First-principles data

| Formula | Symmetry | Method | Average partial charge on yttrium by Bader partitioning [e] | Average partial charge on manganese by Bader partitioning [e] | Average partial charge on indium by Bader partitioning [e] |
|---|---|---|---|---|---|
| YMn₆In₆ | #44 | r²SCAN | 1.59 | 0.14 | -0.41 |